Calculated properties

r2SCAN gives Vac$_{Au}^{0}$ in AuV (P4/nmm) (32-atom cell) an electronic DOS in a window of about ±0.4 eV centered on the Fermi energy of 1.052 states/eV per atom.